Simulation summary

GaCd2CuTe4 [#82]
functional: DD-RSH-CAM with spin-orbit coupling
theoretical bandgap: 1.35 eV

HgMg2Te3 [#9]
functional: hybrid DFT (HSE06)
theoretical bandgap: 2.02 eV

MgLaCa [#129]
functional: r²SCAN+rVV10
theoretical bandgap: 0.00 eV

Mg2CdZnO4 [I-42m]
functional: B3LYP
theoretical bandgap: 3.32 eV